Computed values

[r²SCAN] PbIn₂S₄ in Pnma: In–S nearest-neighbor distance = 2.56 Å, Pb–S nearest-neighbor distance = 2.96 Å